Calculated properties

At the HSE03 level, a (110) slab of Al2Se3 (Imm2, no. 44) (10.9-Å-thick slab) shows an ionization energy of 6.79 eV.
At the BLYP level, a neutral Sn-site vacancy (V_Sn) in primitive-mixed CuAu Cu2ZnSnS4 (32-atom simulation cell, with respect to the elemental phases) shows a defect formation energy of 3.02 eV.